DFT-PBEsol predicts that interstitial B at the Σ5 (310)[001] symmetric tilt grain boundary in fluorite CoSi2 (one solute atom per 0.89 nm²) (remark: not checked against measurements) has a minimum segregation energy over all sites, referenced to an interstitial site in bulk CoSi₂ (negative = attractive) of -2.42 eV.
DFT (r2SCAN) gives interstitial H at the coincidence interface of Si-terminated CoSi2(111) with Ti(0001) (one solute atom per 0.86 nm², matched at 7:12 surface cells, rotated by 10.9°, Ti strained by -2.2% and -2.2%) (remark: not checked against measurements; an idealized interface, with no sites tried inside the Ti; the partner has distorted; the host has moments that may be an artifact; the interface was relaxed in a higher electronic state) a minimum segregation energy over all sites, referenced to an interstitial site in bulk CoSi₂ (negative = attractive) of -1.79 eV.